Formula, Space group, Functional, Result
C12H8CdI2N4O, P2_1, r2SCAN+rVV10, hole effective mass along [010] 7.4 m0; effective mass of holes at 2° to the a-axis 20 m0
monazite praseodymium orthophosphate, -, r²SCAN, hole effective mass along [010] 2.4 m0; effective mass of holes at 5° to the ab-plane normal 7.3 m0; effective mass of holes at 5° to the a-axis 8.6 m0